[PBEsol] Ag2BaSiSe2Te2 (Fmm2, orthorhombic), point defect Br_Se, site fraction 1/8 (remark: doubtful): substitution energy = 0.26 eV
[optB88-vdW] mitrofanovite Pt3Te4, point defect S_Te (site 1 of 2), site fraction 1/16 (remark: doubtful: it includes the strain energy of another functional's geometry): substitution energy = -0.06 eV
[PBEsol] Ta3B4 (Immm, orthorhombic), point defect S_B (3-fold site), site fraction 1/20: substitution energy = 4.98 eV
[PET-OMat-S (machine-learned potential)] Bi2FeZr3Hf3 (P31m, trigonal), point defect Sc_Zr, site fraction 1/9: substitution energy = -0.22 eV
[PBEsol] Al5In3PAs7 (Cm, monoclinic), point defect Si_Al (site 2 of 5), site fraction 1/15 (remark: doubtful): substitution energy = 1.58 eV
[HSE06] AuSrSi (P-6m2, hexagonal), point defect Li_Au, site fraction 1/8: substitution energy = 1.29 eV
[rVV10] Ge3AsP2 (C2/m), Sb substituting for Ge (next to 1 Ge and 3 P), 1 in 18 (remark: doubtful): substitution energy = 1.05 eV
[r2SCAN] AuPt3Sr2Si4 (P-4m2, tetragonal), point defect Hg_Au, site fraction 1/4: substitution energy = 0.89 eV
[r2SCAN] zinc telluride, point defect Hf_Zn, site fraction 1/16: substitution energy = 1.82 eV
[MACE-MPA-0 (machine-learned potential)] TaNbMo2S8 (Pmm2), Fe substituting for Nb, 1 in 4 (remark: doubtful: it includes the strain energy of another functional's geometry): substitution energy = 2.12 eV
[r2SCAN] Hf3Ta4C7 (P-1), W substituting for Hf (site 2 of 2), 1 in 6: substitution energy = 2.88 eV
[r2SCAN] magnesium orthogermanate (Fd-3m, cubic), point defect B_Ge, site fraction 1/8: substitution energy = 2.66 eV
[PBEsol] Al4Co2Mn (R-3m, rhombohedral), point defect Fe_Mn, site fraction 1/6: substitution energy = 0.08 eV
[SG4] ZnLiRbO2 (I-4m2, tetragonal), point defect Na_Li, site fraction 1/5 (remark: doubtful: it includes the strain energy of another functional's geometry): substitution energy = 1.67 eV
[MACE-MPA-0 (machine-learned potential)] Pt9Ti2Ge (P4/mmm, tetragonal), point defect Cu_Pt (site 1 of 4), site fraction 1/18: substitution energy = 0.23 eV
[r²SCAN+D3(BJ)] Sc6SiSe3S2 (C2/m, monoclinic), point defect In_Sc (site 2 of 2), site fraction 1/18 (remark: doubtful: it includes the strain energy of another functional's geometry): substitution energy = 3.66 eV
[r2SCAN] Mg3Pt12Bi (P4/mmm), Ag substituting for Pt (site 3 of 5), 1 in 24: substitution energy = 0.60 eV
[r²SCAN+SOC] Pd9Ti2Ge (P4/mmm, tetragonal), point defect Zn_Pd (site 3 of 4), site fraction 1/36 (remark: doubtful: it includes the strain energy of another functional's geometry): substitution energy = 0.20 eV
[rMS-RPBEl] IrYSi3 (I4mm, tetragonal), point defect Ga_Si (5-fold site), site fraction 1/15 (remark: doubtful: it includes the strain energy of another functional's geometry): substitution energy = 0.14 eV
[r²SCAN+rVV10] V3Ti2ZrC6 (C2/m, monoclinic), point defect Mo_Ti, site fraction 1/4 (remark: doubtful: it includes the strain energy of another functional's geometry): substitution energy = 2.02 eV
[BEEF-vdW] CaMgSn6 (P4/mmm), Hf substituting for Ca, 1 in 4 (remark: doubtful: it includes the strain energy of another functional's geometry): substitution energy = 1.34 eV
[PBEsol] ZrFeMnSi2 (I-4m2, tetragonal), point defect Ti_Zr, site fraction 1/5: substitution energy = 1.05 eV
[PBEsol] L12 Ni3Ge, point defect Ru_Ge, site fraction 1/8: substitution energy = 2.50 eV
[r2SCAN] ordered Mg2.5Zn0.5Ag (Pbam, orthorhombic), point defect Li_Zn, site fraction 1/4: substitution energy = -0.02 eV
[r2SCAN] gadolinium aluminate perovskite (Pnma, orthorhombic), point defect Sn_Al, site fraction 1/8 (remark: doubtful: it includes the strain energy of another functional's geometry): substitution energy = 7.70 eV
[PBEsol] Sn3Ti5 (P63/mcm, hexagonal), point defect Bi_Ti (8-fold site), site fraction 1/20: substitution energy = 3.14 eV
[r2SCAN] tantalum disilicide (P3112, trigonal), point defect Fe_Ta, site fraction 1/9: substitution energy = 2.34 eV
[SevenNet-l3i5 (machine-learned potential)] copper aluminum sulfide (P-4m2, tetragonal), point defect Co_Cu, site fraction 1/16: substitution energy = 0.81 eV
[MACE-MPA-0 (machine-learned potential)] InSc5YN7 (Cm, monoclinic), point defect S_N (site 3 of 7), site fraction 1/28: substitution energy = 0.42 eV
[PET-MAD-S 1.6 (machine-learned potential)] InGa5Sb6 (R3), Se substituting for Sb (site 4 of 4), 1 in 24: substitution energy = -0.11 eV
[PBEsol] Mg2VO4 (Fd-3m), Ta substituting for Mg, 1 in 8: substitution energy = 1.73 eV
[r²SCAN+SOC] PdCu6 (R-3m), Zn substituting for Cu (site 3 of 3), 1 in 24 (remark: doubtful: it includes the strain energy of another functional's geometry): substitution energy = -0.43 eV